First-principles data

We ran r²SCAN+rVV10 on Zn8Se3S5 (space group I-43m, #217) and found that its E_f is -0.9 eV per atom. When La6AgSb5 (space group Cmcm, #63) is calculated with r²SCAN, the E_f is -1.3 eV per atom. When In2Ru2O7 (space group Fd-3m, #227) is calculated with r²SCAN, the E_f is -1.4 eV per atom. When Hf6Co16Ga7 (space group Fm-3m, #225) is calculated with r²SCAN, the E_f is -0.3 eV per atom. We ran r²SCAN on Hf3Nb2Sb3 (space group I4cm, #108) and found that its E_f is -0.4 eV per atom. When BaTiSb2 (space group I-42d) is calculated with HSE06+D3, the E_f is -0.5 eV per atom. When NaLiSrRuSi (space group P4/nmm) is calculated with r²SCAN, the E_f is -0.3 eV per atom. We ran r²SCAN+D4 on WBTe3 (space group P-3m1) and found that its E_f is 0.0 eV per atom. When Zr4Mn3Fe3Ni2 (space group R-3m, #166) is calculated with r²SCAN, the E_f is -0.2 eV per atom. When BiBAsO3(BO3) (space group P213, #198) is calculated with r²SCAN, the E_f is -1.9 eV per atom. We ran r²SCAN+rVV10 on CaCuF4 (space group I4/mcm, #140) and found that its E_f is -3.1 eV per atom. We ran r²SCAN on NbNi6Al (space group P63/mmc, #194) and found that its E_f is -0.3 eV per atom. We ran r²SCAN+rVV10 on InAl2Sb3 (space group P-4m2, #115) and found that its E_f is -0.2 eV per atom. We ran r²SCAN on Re2O7 (space group P212121, #19) and found that its E_f is -1.6 eV per atom. Experimentally, Re2O7 (P212121) has a formation enthalpy of -1243.5 kJ/mol (298 K). When NiCu3 (space group Pm-3m, #221) is calculated with r²SCAN, the E_f is 0.0 eV per atom. When Ti20PtCu16P24Te8 (space group P-3m1) is calculated with r²SCAN, the E_f is -0.8 eV per atom. When ScHf3P4 (space group Pm-3m, #221) is calculated with r²SCAN+rVV10, the E_f is -1.5 eV per atom. We ran r²SCAN on La3BiMgO4 (space group I4mm) and found that its E_f is -2.9 eV per atom. We ran HSE06 on CdGa7Al7PbAs16 (space group C2, #5) and found that its E_f is -0.5 eV per atom. We ran r²SCAN on CsSc3RuRhSn (space group I4/mmm) and found that its E_f is -0.6 eV per atom. We ran HSE06 on Tl3AsO4 (space group Pmn21, #31) and found that its E_f is -1.0 eV per atom. We ran r²SCAN on HfCu6Zn2Al2Si2 (space group Immm, #71) and found that its E_f is -0.2 eV per atom. When Ni3GaN (space group Pm-3m) is calculated with r²SCAN, the E_f is -0.2 eV per atom. When V7N6 (space group R-3, #148) is calculated with r²SCAN, the E_f is -1.2 eV per atom. We ran r²SCAN on InHf2NS2 (space group R-3m, #166) and found that its E_f is -1.5 eV per atom. We ran r²SCAN0 on Ba16CuHf3O24 (space group P-1) and found that its E_f is -2.9 eV per atom. We ran r²SCAN+rVV10 on GaBH4 (space group F-43m, #216) and found that its E_f is 0.1 eV per atom. We ran r²SCAN+rVV10 on HgTe (space group Pmmn) and found that its E_f is -0.1 eV per atom. As measured, HgTe (cubic, F-43m) has a formation enthalpy of -32.2 kJ/mol (298 K). When Ta2MnCo5B2 (space group P4/mbm, #127) is calculated with r²SCAN, the E_f is -0.4 eV per atom. We ran r²SCAN on Ti2Ta3W2N8 (space group P63/mmc) and found that its E_f is -1.1 eV per atom. When Cu2HfI6 (space group C2/m, #12) is calculated with r²SCAN+D4, the E_f is -0.7 eV per atom. When NbPS (space group Immm) is calculated with r²SCAN+rVV10, the E_f is -1.0 eV per atom.